According to hybrid DFT (HSE06), NbCsN<sub>2</sub> (space group Fd-3m) has a calculated band gap E<sub>g</sub> of 2.60 eV. At the hybrid DFT (HSE06) level, TlAsO3 (space group R-3) shows a calculated band gap E<sub>g</sub> of 3.05 eV. At the G0W0 with spin-orbit coupling level, CdLi<sub>4</sub>P<sub>2</sub> (space group Pmm2) shows a calculated band gap E<sub>g</sub> of 2.21 eV. At the DD-r2SCANH with spin-orbit coupling level, HfOCl<sub>2</sub> (space group Immm) shows a calculated band gap E<sub>g</sub> of 5.10 eV. According to DFT (r2SCAN), YHO (space group P4/nmm) has a calculated band gap E<sub>g</sub> of 2.48 eV. In the lab, YHO (fcc) shows an optical gap of 3.6 eV (film, direct allowed transitions, approximate value). At the BEEF-vdW level, TlK<sub>3</sub>O<sub>2</sub> (space group Iba2) shows a calculated band gap E<sub>g</sub> of 0.86 eV. According to DD-r2SCANH with spin-orbit coupling, RuAs<sub>2</sub>O<sub>6</sub> (space group P-31m) has a calculated band gap E<sub>g</sub> of 2.01 eV. According to hybrid DFT (HSE06), cotunnite-type BaH<sub>2</sub> has a calculated band gap E<sub>g</sub> of 3.79 eV. At the G0W0 with spin-orbit coupling level, GaSbP<sub>2</sub>O<sub>8</sub> (space group P1) shows a calculated band gap E<sub>g</sub> of 6.79 eV. At the hybrid DFT (HSE06) level, AlRhO3 (space group P63/mmc) shows a calculated band gap E<sub>g</sub> of 3.76 eV. At the DFT (r2SCAN) level, SeCl4 (space group I41/amd) shows a calculated band gap E<sub>g</sub> of 2.25 eV. At the r2SCAN+rVV10 level, PbNa<sub>2</sub>Cs<sub>6</sub> (space group Fm-3m) shows a calculated band gap E<sub>g</sub> of 0.00 eV. According to hybrid DFT (HSE06), Hg<sub>2</sub>Zn<sub>2</sub>S<sub>3</sub>O<sub>12</sub> (space group Cmcm) has a calculated band gap E<sub>g</sub> of 3.85 eV. According to GW (G₀W₀@r2SCAN), TaYO<sub>4</sub> (space group Cmc2<sub>1</sub>) has a calculated band gap E<sub>g</sub> of 5.65 eV. Experiment gives TaYO4 (phase not stated) an optical gap of 5.2 eV (luminescence excitation spectrum). According to hybrid DFT (HSE06), TlLiO<sub>2</sub> (space group Fd-3m) has a calculated band gap E<sub>g</sub> of 2.12 eV. At the HSE06+D3 level, Cs<sub>2</sub>NO<sub>2</sub>Cl (space group Amm2) shows a calculated band gap E<sub>g</sub> of 4.33 eV. At the DFT (r2SCAN) level, TcIr3PtBe3 (space group I4/mmm) shows a calculated band gap E<sub>g</sub> of 0.00 eV. According to DD-r2SCANH with spin-orbit coupling, ferroelectric TaLiO<sub>3</sub> has a calculated band gap E<sub>g</sub> of 6.09 eV. In experiments on it, the band gap is 4.8 eV. At the DFT (r2SCAN) level, AuCuPd<sub>2</sub>Y<sub>4</sub> (space group I4/mmm) shows a calculated band gap E<sub>g</sub> of 0.00 eV. According to GW (G₀W₀@r2SCAN), TiH<sub>4</sub>As<sub>2</sub>O<sub>9</sub> (space group I4) (start: r²SCAN) has a calculated band gap E<sub>g</sub> of 6.47 eV. At the vdW-DF-cx level, rock-salt BaS (space group Fm-3m) shows a calculated band gap E<sub>g</sub> of 2.11 eV. Measurements on it find a band gap of 3.78 eV (rock salt, indirect). According to DFT (r2SCAN), phenakite-type Li<sub>2</sub>SeO<sub>4</sub> has a calculated band gap E<sub>g</sub> of 4.93 eV. At the hybrid DFT (HSE06) level, Rb2UZrO6 (space group P4mm) shows a calculated band gap E<sub>g</sub> of 3.58 eV. At the hybrid DFT (HSE06) level, Ba2Si (space group Pnma) shows a calculated band gap E<sub>g</sub> of 0.32 eV. At the hybrid DFT (HSE06) level, antiperovskite Ca3PbO (space group Pm-3m) shows a calculated band gap E<sub>g</sub> of 0.42 eV. According to hybrid DFT (HSE06), CsH2AsO4 (space group Fdd2) has a calculated band gap E<sub>g</sub> of 6.14 eV. At the DFT (r2SCAN) level, BeB<sub>2</sub>Se<sub>4</sub> (space group Pc) shows a calculated band gap E<sub>g</sub> of 2.43 eV. According to hybrid DFT (HSE06), BeNaF<sub>3</sub> (space group Cc) has a calculated band gap E<sub>g</sub> of 8.88 eV. At the DFT (r2SCAN) level, Mn<sub>3</sub>MgN (space group Pm-3m) shows a calculated band gap E<sub>g</sub> of 0.00 eV. According to DFT-PBEsol, NiAs-type SnCu (space group P6<sub>3</sub>/mmc) has a calculated band gap E<sub>g</sub> of 0.00 eV. At the hybrid DFT (HSE06) level, LuAgTe<sub>2</sub> (space group P3m1) shows a calculated band gap E<sub>g</sub> of 1.82 eV. At the hybrid DFT (HSE06) level, HfSrLi<sub>2</sub>F<sub>8</sub> (space group I-4) shows a calculated band gap E<sub>g</sub> of 9.46 eV.